Computed values

[harmonic transition-state theory on RPBE//rev-vdW-DF2] AlF2(a) → AlF(a) + F(a) on the Rh(100) facet: lg(k_fwd/s⁻¹) at 200 °C = 3.1, lg(k_fwd/s⁻¹) at 300 °C = 4.7, lg(k_fwd/s⁻¹) at 400 °C = 5.8, log10 of the reverse reaction rate per site in s⁻¹ at unit coverages and 300 °C = 10.0
[harmonic transition-state theory on optB88-vdW//rev-vdW-DF2] reaction RuO(EtCp)* → RuO* + (EtCp)* on Ru(10-15) (remark: the same calculation in rev-vdW-DF2 missed its lab check on barriers; an adsorbate's ring lies on the surface, and has nearly left its metal; the barrier may be too low, as DFT didn't follow the whole path): lg(k_fwd/s⁻¹) at 200 °C = 10.9, lg(k_fwd/s⁻¹) at 300 °C = 11.3, lg(k_fwd/s⁻¹) at 400 °C = 11.6
[harmonic transition-state theory on rev-vdW-DF2] the reaction IrCp(CO)2* → Ir(cyclo[CCHCHCHCH])(CO)2* + H* on Ir(111) precovered with 5.6 CO per nm², 1.61 nm² cell (remark: this method missed its lab check on clean surfaces' barriers; an adsorbate's ring lies on the surface, and has nearly left its metal; may be too fast, as any rise to the separated fragments isn't counted): lg(k_fwd/s⁻¹) at 200 °C = 7.9, lg(k_fwd/s⁻¹) at 300 °C = 8.9, lg(k_fwd/s⁻¹) at 400 °C = 9.7